{"formula": "Fm-3m Rh(111) on F-43m ZnSe(111)A", "xc": "r2SCAN+rVV10 with HSE06 band edges", "remark": "this method failed a lab check: a barrier's change between two metals on one substrate", "Schottky barrier Φn [eV]": 1.45, "Schottky barrier Φp [eV]": 0.895}